At the PBE0-D3(BJ) level, gaseous IrBr (remark: spin-orbit coupling is treated only roughly) shows a dipole moment of 2.64 D, an energy of the highest-lying occupied molecular orbital of -6.71 eV, a computed frontier orbital energy gap of 3.23 eV, a zero-point vibrational energy (ZPVE) of 1.7 kJ/mol, a S°_298 of 267 J/(mol K) and a calculated harmonic wavenumber of the strongest IR absorption band of 278 cm^-1. At the detailed balance with unit sticking on r2SCAN+rVV10//rev-vdW-DF2 level, MoH2Cp2 adsorbed on Si-terminated Mo3Si(110) (remark: the same calculation in rev-vdW-DF2 missed its lab check on binding energies) shows a log10 of the thermal desorption rate constant k_des in s⁻¹ at 200 °C of 2.3, a log10 of the thermal desorption rate constant k_des in s⁻¹ at 300 °C of 5.0 and a log10 of the thermal desorption rate constant k_des in s⁻¹ at 400 °C of 6.8. According to HSE06, the O-C pair (O_N–C_Si) in beta-Si3N4 in P6_3/m, No. 176 (charge 0, spin 1/2, on the N site with 3 Si at a mean 1.73 Å, about Cs symmetry, nucleus: N with 1 C at 1.46 Å and 2 Si at 1.76 to 1.78 Å, 1.46 Å from the atom with the most spin, mean of 2 alike) (remark: the sign means little, as η is near 1) has a ¹⁴N nuclear quadrupole coupling constant of -3.57 MHz and a quadrupole asymmetry parameter of 0.93. At the transition-state theory on rev-vdW-DF2//r2SCAN+rVV10 level, the ligand transfer F* + Al(CH3)3 → CH3* + AlF(CH3)2, which hands CH3 to a top Hf atom (originally bonded to 5 F and 1 O) on am-HfO2 with 6.7 F per nm² of surface (1.19 nm² cell) (remark: r2SCAN+rVV10 missed its lab check on barriers; a higher saddle may lie on the way; a lower path may exist; one patch of a glass that a learned potential made; the products lie above the transition state; the surface is metastable, as it has a lower form) shows a lg(r/s⁻¹) per free surface site at 150 °C, starting from the gas at a pressure of 1 Torr of 1.1, a lg(r/s⁻¹) per free surface site at 250 °C, starting from the gas at a pressure of 1 Torr of 0.5, a lg(r/s⁻¹) per free surface site at 350 °C, starting from the gas at a pressure of 1 Torr of 0.2, a log10 of the rate coefficient in s⁻¹ for crossing the activation barrier from the adsorbed state, 150 °C of 4.2, a log10 of the rate coefficient in s⁻¹ for crossing the activation barrier from the adsorbed state, 250 °C of 5.7 and a log10 of the rate coefficient in s⁻¹ for crossing the activation barrier from the adsorbed state, 350 °C of 6.7. At the rev-vdW-DF2//r2SCAN+rVV10 level, the reaction Si-H* + SiH3Me → Si-SiH2Me* + H2 (SiH3Me = methylsilane) on Si(100)-(2×1):H with one H per dimer atom (1.18 nm² cell) (remark: not checked against measurements) shows a reaction energy with the products still adsorbed, referenced to the separated reactants of -0.30 eV, a net reaction energy with reactants and products at infinite separation of -0.25 eV and a desorption energy of the gaseous by-product of 0.05 eV. According to HSE06 ΔSCF on r2SCAN+rVV10 geometries, a Si atom (in Cl2Si; bonded to 2 Cl, and to O and Si of the surface) of reacted SiCl2 (turned into Cl2HOSi (with OH from the slab, on Si)) on low-cristobalite SiO2 (101) facet terminated by single silanols at 4.9/nm² (coverage 0.61 per nm²) (remark: not checked against measurements; other products may be lower) has a ΔEB(Si 2p3/2) relative to Si bound to 2 Cl in SiCl2(g) of -1.18 eV. At the scalar-relativistic PBE0 level, an isolated neutral Nb–Lu atom pair (lowest electronic state found, relative to the separate atoms) (remark: not checked against measurements) shows an interaction potential at an internuclear distance of 0.8 Å of 578.2 eV, an interaction potential at an internuclear distance of 0.9 Å of 347.5 eV, an interaction potential at an internuclear distance of 1 Å of 210.5 eV, an interaction potential at an internuclear distance of 1.1 Å of 129.5 eV, an interaction potential at an internuclear distance of 1.2 Å of 80.94 eV and an interaction potential at an internuclear distance of 1.3 Å of 50.96 eV. According to transition-state theory on PBE0-D3(BJ), the gas-phase reaction Si(NEt2)(OMe)3 → SiH(OMe)3 + EtN=CHMe (remark: not checked against measurements) has a base-10 logarithm of the high-pressure limiting rate constant (in s⁻¹) at 200 °C of -20.6, a base-10 logarithm of the high-pressure limiting rate constant (in s⁻¹) at 300 °C of -14.7 and a base-10 logarithm of the high-pressure limiting rate constant (in s⁻¹) at 400 °C of -10.5. At the CCSD(T)//ωB97X-D3(BJ) level, the gas-phase dissociative electron attachment e⁻ + GeH2(GeH3) → GeH2⁻ + GeH3 (remark: not checked against measurements) shows an Eth (thermochemical, 0 K) of 0.85 eV. According to RPBE//rev-vdW-DF2, the reaction Rh(Me-amd)(CO)* → Rh(CO)* + Me-amd* on Rh(111) (Me-amd: N,N'-dimethylacetamidinate) (remark: this method puts whole depositions too far uphill) has a ΔE_rxn (species adsorbed separately) of 0.28 eV. According to LAK + defect scattering theory, Pt incorporated on the Nb sublattice in NbSi2 in P6_222, No. 180 (remark: not checked against measurements) has an average residual resistivity per at.% over crystal directions, dilute limit of 81.2 μΩ cm per at.%. At the PBEsol ΔSCF on r2SCAN+rVV10 geometries level, a C atom (bonded to 3 H and Zn) of intact adsorbed ZnMe2 on pristine (010) facet of Pnma NiSi (smallest lattice constant b) (coverage 0.89 per nm²) (remark: not checked against measurements; the thin slab distorts; the surface is metastable, as it has a lower form; at best metastable, as a reacted form is lower) shows a core-level C 1s binding-energy shift (relative to C bonded to 3 H and Zn in gaseous ZnMe2, after adding the adsorbate-free surface's work function) of -2.08 eV. At the LDA level, polar Pca2₁ HfO2 containing Sr on 3.12% of cation sites together with compensating O-site vacancies on 1.56% of O sites ((001) film at +1% biaxial strain, one quasi-random Hf31SrO63 cell) (remark: not checked against measurements) shows a lattice constant a of 5.245 Å, a lattice constant b of 5.032 Å and a unit-cell parameter c of 4.987 Å. At the RPBE level, Al_6/TiN(100) (clean surface) (unreacted with the surface) (remark: the same calculation in r2SCAN+rVV10 missed its lab check) shows an energy of the heaped or upright form less the flat-lying form of 0.41 eV. At the rev-vdW-DF2 level, the reaction CH2CHCCH* → CH2CHCC* + H* on Mo(111) (remark: not checked against measurements) shows a ΔE_rxn (species adsorbed separately) of -0.45 eV. At the r2SCAN-D4//ωB97X-D3(BJ) level, the gas-phase dissociative electron attachment e⁻ + AlH(OSiMe3) → AlH⁻ + OSiMe3 (remark: not checked against measurements) shows an Eth (thermochemical, 0 K) of 4.00 eV.